tetragonal Au5Cu3(110) surface (No. 123), 10.0 Å thick layer | r²SCAN | work function 4.88 eV
cubic potassium hexabromoiridate(IV) (K2IrBr6) (No. 225), (111) face, 17.6 Å thick layer | DFT-LDA | work function 6.00 eV
SiC (Amm2), (010) surface, 12.6 Å film | r²SCAN | work function 4.32 eV; vs measured: SiC (phase not stated): work function = 3.5 eV (effective Richardson value, thermionic emission)
HfCoSi (I4/mmm), (100) surface, 7.4 Å film | HSE | work function 4.21 eV
rutile vanadium dioxide(110) surface (No. 136), 6.4 Å thick layer | vdW-DF2 | work function 5.53 eV; vs measured: VO2 (P21/c): work function = 4.81 eV
Li2IrSi3 (P63/mmc), (10-10) surface, 4.3 Å film | HSE12 | work function 4.23 eV
orthorhombic Y2AgSe(110) surface (No. 63), 3.9 Å thick layer | HSEsol | work function 2.94 eV
tetragonal Nb2Ru(001) surface (No. 139), 19.1 Å thick layer | DFT-LDA | work function 4.32 eV